According to B2GP-PLYP-D3(BJ)//ωB97X-D3(BJ), the gas-phase EI fragmentation InF2Cl + e⁻ → [InF2]⁺ + Cl + 2e⁻ (remark: not checked against measurements) has a thermochemical threshold at 0 K of 12.59 eV.
According to B2GP-PLYP-D3(BJ)//ωB97X-D3(BJ), the gas-phase ion-pair formation e⁻ + IrCp(CO)(PMe3) → IrCp(PMe3)⁻ + CO⁺ + e⁻ (remark: not checked against measurements) has a thermochemical threshold at 0 K of 16.57 eV.
At the PBE0-D3(BJ)//ωB97X-D3(BJ) level, the gas-phase dissociative electron attachment e⁻ + AlMe2(vinyl) → AlMe(vinyl) + CH3⁻ (remark: not checked against measurements) shows a thermochemical threshold at 0 K of 3.48 eV.
At the ωB97M-V//ωB97X-D3(BJ) level, the gas-phase ion-pair formation e⁻ + GeCl2(NEtMe) → GeCl2⁻ + NEtMe⁺ (rearranged) + e⁻ (remark: not checked against measurements) shows a thermochemical threshold at 0 K of 4.90 eV.
At the B2GP-PLYP-D3(BJ)//ωB97X-D3(BJ) level, the gas-phase dissociative ionization e⁻ + InMe2(iBu) → InMe(iBu) + CH3⁺ + 2 e⁻ (remark: not checked against measurements) shows a thermochemical threshold at 0 K of 12.41 eV.
According to PBE0-D3(BJ)//ωB97X-D3(BJ), dissociative electron attachment to gas-phase ReCl2 yielding ReCl⁻ + Cl (remark: not checked against measurements) has a thermochemical threshold at 0 K of 3.07 eV.
According to ωB97M-V//ωB97X-D3(BJ), the gas-phase dissociative electron attachment e⁻ + Al(tBu) → Al + tBu⁻ (remark: not checked against measurements) has a thermochemical threshold at 0 K of 2.65 eV.
According to r2SCAN-D4//ωB97X-D3(BJ), the loss of H⁻ from AsH2(NH2) on gas-phase electron attachment to leave neutral AsH(NH2) (remark: not checked against measurements) has a thermochemical threshold at 0 K of 2.11 eV.
According to r2SCAN-D4//ωB97X-D3(BJ), the gas-phase ion-pair formation e⁻ + Ti(C5Me5)(OMe)2 → Ti(C5Me5)(OMe)⁺ + OCH3⁻ + e⁻ (remark: not checked against measurements) has a thermochemical threshold at 0 K of 8.54 eV.
At the CCSD(T)//ωB97X-D3(BJ) level, the I⁻ + ZrI2⁺ ion-pair channel of gas-phase ZrI3 under electron impact (remark: not checked against measurements) shows a thermochemical threshold at 0 K of 7.78 eV.
According to CCSD(T)//ωB97X-D3(BJ), the gas-phase dissociative ionization e⁻ + Si(allyl)F3 → SiF3 + allyl⁺ + 2 e⁻ (remark: not checked against measurements) has a thermochemical threshold at 0 K of 11.73 eV.
At the PBE0-D3(BJ)//ωB97X-D3(BJ) level, the gas-phase dissociative ionization e⁻ + SnH3(NHMe) → SnH3⁺ + NHMe + 2 e⁻ (remark: not checked against measurements) shows a thermochemical threshold at 0 K of 10.30 eV.
According to r2SCAN-D4//ωB97X-D3(BJ), the loss of F⁻ from POF3 on gas-phase electron attachment to leave neutral POF2 (remark: not checked against measurements) has a thermochemical threshold at 0 K of 2.59 eV.
At the CCSD(T)//ωB97X-D3(BJ) level, the gas-phase dissociative ionization e⁻ + AlMePh → AlPh + CH3⁺ + 2 e⁻ (remark: not checked against measurements) shows a thermochemical threshold at 0 K of 11.65 eV.
According to B2GP-PLYP-D3(BJ)//ωB97X-D3(BJ), the gas-phase dissociative ionization e⁻ + Ir(MeCp)(CO) → Ir(MeCp) + CO⁺ + 2 e⁻ (remark: not checked against measurements; a ground state's spin is unsure) has a thermochemical threshold at 0 K of 17.18 eV.
According to PBE0-D3(BJ)//ωB97X-D3(BJ), the gas-phase ion-pair formation e⁻ + tmeda → CH3NCH2CH2N(CH3)2⁺ (rearranged) + CH3⁻ + e⁻ (parent molecule: tetramethylethylenediamine) (remark: not checked against measurements) has a thermochemical threshold at 0 K of 8.02 eV.